First-principles data

At the HSE06 hybrid DFT level, Ga2GeTe (I-42d) shows a computed minimum direct band gap of 0.96 eV, a theoretical density of 5.27 g/cm³ and a decomposition energy (negative if stable) of -18 meV per atom. At the G₀W₀@r2SCAN level, Mg2SnGeP4 (I-4) shows an electron energy at the onset of rapid impact ionization from G0W0 of 5 eV, a hot-electron lifetime 15 eV above the conduction band edge (G0W0) of 0.45 fs and a computed G₀W₀ QP energy gap taken as input to the ionization rates of 2.46 eV. According to a learned potential (on structures that it relaxed and DFT didn't), CaGa4O7 (C2/c) (ion: O, by: vacancy, directions: 1) has an activation energy for oxygen migration by the vacancy mechanism along the most favourable path, from a machine-learned interatomic potential of 1.19 eV. At the r2SCAN meta-GGA level, the (012) surface of Ba2Zn3Si (Fmmm) shows an electron work function of 2.8 eV. At the r2SCAN+rVV10 level, SnGeC2 (I-42d) (no spin) shows a computed electronic band gap of 1.6 eV. According to r2SCAN meta-GGA, LaAg3S3 (R-3) has a cell volume per atom of 23 Å³/atom. According to r2SCAN meta-GGA, LiB6C (Amm2) has a cell volume per atom of 7 Å³/atom. According to RPBE, Zr2Be17 (R-3m) has a RPBE adsorption energy of H of -0.94 eV. According to r2SCAN meta-GGA, Zr3BN (Cmcm) has a particle elongation (Gibbs–Wulff construction) of 1.06, a Wulff shape flatness of 1.063, an area fraction of the dominant facet family in the Wulff shape of 28 %, a weighted surface energy γ̄ (Wulff shape) of 2.03 J/m², a formation energy at a particle size of 5 nm of -0.828 eV/atom and a sphericity of the Wulff shape of 0.93. At the r2SCAN meta-GGA level, the Fe2CrAl(110) surface (Fm-3m) shows a r²SCAN adsorption energy of O of -1.49 eV, a r²SCAN adsorption energy of N of -1.84 eV and a nitrogen adsorption energy minus oxygen adsorption energy with the r2SCAN meta-GGA functional of -0.351 eV. At the HSE06 with spin-orbit coupling where it matters, at 300 K level, Mg3MoO6 (R-3) (carriers: electrons) shows a HSE06 electron DOS mass of 7.54 m_0. At the the study of a defect in HSE06 (with r2SCAN+rVV10's lattice and size correction) level, an interstitial H atom (H_i) in ZrSnO3 (R-3) shows a defect acceptor ionization energy EA − EV calculated with HSE06 of 1.78 eV, a distance of the deepest charge transition level from the closer band edge, calculated with HSE06 of 1.21 eV, an interstitial H donor level below the CBM (HSE06) of 1.21 eV and a HSE06 ΔE_form(H_i, q = +1) at the top of the valence band with the chemical potential taken from H2 gas of -0.16 eV. According to HSE06 hybrid DFT, MgBr2 (R-3m) has a computed minimum direct band gap of 5.60 eV. As measured, MgBr2 (P-3m1) has a band gap of 8.2 eV. According to r2SCAN meta-GGA, Mg3RhIn (Cmcm) has a cell volume per atom of 19 Å³/atom. According to r2SCAN meta-GGA, the SrAuP(10-12) surface (P6_3/mmc) has a surface energy per unit area of 0.7 J/m². At the RPBE level, the (213) surface of Pt2Si (I4/mmm) shows a surface energy per unit area of 1.2 J/m². According to r2SCAN meta-GGA, TaNb2Ru3 (Pmma) has a ΔHf of -0.3 eV/atom. At the r2SCAN meta-GGA level, a dilute Zn dopant in Ti2Si (I4/mcm) shows a ΔH_sol(Zn) of -0.10 eV, an E_sol(Zn) at the solubility limit of 0.44 eV and a ΔV_rel(Zn) of 2.5 Å³. At the HSE06 hybrid DFT level, Sr3BiBr3 (Pm-3m) shows a computed minimum direct band gap of 2.18 eV and a computed band gap with SOC of 1.67 eV. According to r2SCAN meta-GGA, the Sc5SbTe4(001) surface (I4/m) has a r²SCAN adsorption energy E_ads of molecularly adsorbed H2 of -0.20 eV. According to r2SCAN meta-GGA, LaCuS2 (P2_1/c) has a ΔHf of -1.7 eV/atom. According to a fit to the RPA's screening (on r2SCAN's bands), RbLuSe2 (R-3m) has an inverse screening radius of 1.23 Å⁻¹. According to DD-RSH-CAM with spin-orbit coupling, Bi2Ga4O9 (Pbam) has a computed DD-RSH-CAM direct–fundamental gap difference Eg,dir − Eg of 0.05 eV. According to r2SCAN+rVV10, ScRuH3 (Pm-3m) has a cell volume per atom of 9 Å³/atom.